{"formula": "LaCo4B4", "sg": "P42/n", "xc": "r2SCAN", "crystallographic density Dx [g/cm³]": 7.23, "decomposition energy (negative if stable) [meV/atom]": 15, "atomisation energy per atom [eV atom⁻¹]": 5.65, "electronic density of states at the Fermi level N(EF) [per eV per atom]": 0.22}
{"formula": "BiS3Sb", "sg": "Pnma", "xc": "r2SCAN+rVV10", "crystallographic density Dx [g/cm³]": 5.72, "decomposition energy (negative if stable) [meV/atom]": 2, "atomisation energy per atom [eV atom⁻¹]": 3.30}
{"formula": "Nb3Re", "sg": "Fm-3m", "xc": "r2SCAN", "crystallographic density Dx [g/cm³]": 11.41, "decomposition energy (negative if stable) [meV/atom]": 5, "atomisation energy per atom [eV atom⁻¹]": 6.94, "electronic density of states at the Fermi level N(EF) [per eV per atom]": 0.65}
{"formula": "YNiSi", "sg": "Pnma", "xc": "r2SCAN", "crystallographic density Dx [g/cm³]": 5.73, "decomposition energy (negative if stable) [meV/atom]": 9, "atomisation energy per atom [eV atom⁻¹]": 5.31, "electronic density of states at the Fermi level N(EF) [per eV per atom]": 0.55}
{"formula": "intermetallic TiPd", "sg": "P4/mmm", "xc": "r2SCAN+rVV10", "crystallographic density Dx [g/cm³]": 8.39, "decomposition energy (negative if stable) [meV/atom]": 7, "atomisation energy per atom [eV atom⁻¹]": 5.23, "electronic density of states at the Fermi level N(EF) [per eV per atom]": 0.78}
{"formula": "cesium iridium phosphide (CsIr2P2)", "sg": "I4/mmm", "xc": "PBE", "crystallographic density Dx [g/cm³]": 8.40, "atomisation energy per atom [eV atom⁻¹]": 5.13, "electronic density of states at the Fermi level N(EF) [per eV per atom]": 0.24}
{"formula": "intermetallic AcRh2", "sg": "Fd-3m", "xc": "r2SCAN", "crystallographic density Dx [g/cm³]": 12.09, "decomposition energy (negative if stable) [meV/atom]": -39, "atomisation energy per atom [eV atom⁻¹]": 5.39, "electronic density of states at the Fermi level N(EF) [per eV per atom]": 0.45}
{"formula": "lutetium osmium boride (LuOsB4)", "sg": "Cmmm", "xc": "r2SCAN", "crystallographic density Dx [g/cm³]": 11.43, "decomposition energy (negative if stable) [meV/atom]": 7, "atomisation energy per atom [eV atom⁻¹]": 6.83, "electronic density of states at the Fermi level N(EF) [per eV per atom]": 0.16}
{"formula": "tetragonal strontium tungstate", "xc": "r2SCAN+rVV10", "crystallographic density Dx [g/cm³]": 6.44, "decomposition energy (negative if stable) [meV/atom]": -106, "atomisation energy per atom [eV atom⁻¹]": 6.55, "experiment": "density = 6.372 g/cm³ (tetragonal, X-ray)"}
{"formula": "CNaO3Rb", "sg": "P6_3/mmc", "xc": "r2SCAN", "crystallographic density Dx [g/cm³]": 3.36, "decomposition energy (negative if stable) [meV/atom]": 6, "atomisation energy per atom [eV atom⁻¹]": 4.87}
{"formula": "NaO6TeV", "sg": "P-42_1m", "xc": "r2SCAN+U", "crystallographic density Dx [g/cm³]": 4.70, "decomposition energy (negative if stable) [meV/atom]": 73}
{"formula": "CsBiO2", "sg": "C2/c", "xc": "r2SCAN", "crystallographic density Dx [g/cm³]": 6.32, "decomposition energy (negative if stable) [meV/atom]": -16, "atomisation energy per atom [eV atom⁻¹]": 3.62}
{"formula": "intermetallic Zr7Pd13", "sg": "P-1", "case": "no spin", "xc": "r2SCAN", "crystallographic density Dx [g/cm³]": 9.73, "atomisation energy per atom [eV atom⁻¹]": 5.39, "electronic density of states at the Fermi level N(EF) [per eV per atom]": 0.451}
{"formula": "intermetallic Mg2In", "sg": "P-62m", "xc": "r2SCAN", "crystallographic density Dx [g/cm³]": 4.01, "decomposition energy (negative if stable) [meV/atom]": -7, "atomisation energy per atom [eV atom⁻¹]": 2.07, "electronic density of states at the Fermi level N(EF) [per eV per atom]": 0.32}
{"formula": "intermetallic AcAg", "sg": "Pm-3m", "xc": "r2SCAN", "crystallographic density Dx [g/cm³]": 9.00, "atomisation energy per atom [eV atom⁻¹]": 3.47, "electronic density of states at the Fermi level N(EF) [per eV per atom]": 0.544}
{"formula": "intermetallic Pd2Cu5", "sg": "P6/mmm", "xc": "PBE", "crystallographic density Dx [g/cm³]": 9.60, "decomposition energy (negative if stable) [meV/atom]": 78, "atomisation energy per atom [eV atom⁻¹]": 3.60, "electronic density of states at the Fermi level N(EF) [per eV per atom]": 0.38}
{"formula": "calcium erbium hydride (Ca2ErH3)", "sg": "P3m1", "xc": "r2SCAN", "crystallographic density Dx [g/cm³]": 3.69, "decomposition energy (negative if stable) [meV/atom]": 75, "electronic density of states at the Fermi level N(EF) [per eV per atom]": 0.13}
{"formula": "Li2GeMoO6", "sg": "R3", "xc": "r2SCAN+rVV10", "crystallographic density Dx [g/cm³]": 4.60, "decomposition energy (negative if stable) [meV/atom]": 93, "atomisation energy per atom [eV atom⁻¹]": 5.15}
{"formula": "Ca6Sn2ON", "sg": "Fm-3m", "xc": "r2SCAN", "crystallographic density Dx [g/cm³]": 3.70, "decomposition energy (negative if stable) [meV/atom]": -16, "atomisation energy per atom [eV atom⁻¹]": 4.06, "electronic density of states at the Fermi level N(EF) [per eV per atom]": 0.47}
{"formula": "lanthanum thorium lead antimonide (LaThPbSb)", "sg": "Pmm2", "xc": "PBEsol", "crystallographic density Dx [g/cm³]": 8.80, "electronic density of states at the Fermi level N(EF) [per eV per atom]": 0.29}
{"formula": "RaMg2Bi2", "sg": "P-3m1", "xc": "r2SCAN+rVV10", "crystallographic density Dx [g/cm³]": 6.54, "decomposition energy (negative if stable) [meV/atom]": -96, "atomisation energy per atom [eV atom⁻¹]": 2.82}
{"formula": "STeTi", "sg": "P3m1", "xc": "r2SCAN+rVV10", "crystallographic density Dx [g/cm³]": 4.80, "decomposition energy (negative if stable) [meV/atom]": 24, "atomisation energy per atom [eV atom⁻¹]": 4.66, "electronic density of states at the Fermi level N(EF) [per eV per atom]": 0.31}
{"formula": "Y2CoGa", "sg": "Fm-3m", "xc": "r2SCAN", "crystallographic density Dx [g/cm³]": 5.91, "atomisation energy per atom [eV atom⁻¹]": 4.36, "electronic density of states at the Fermi level N(EF) [per eV per atom]": 0.41}
{"formula": "cadmium chloride", "sg": "R-3m", "xc": "r2SCAN+D4", "crystallographic density Dx [g/cm³]": 4.04, "decomposition energy (negative if stable) [meV/atom]": -135, "experiment": "density = 4.05 g/cm³ (given as relative density)"}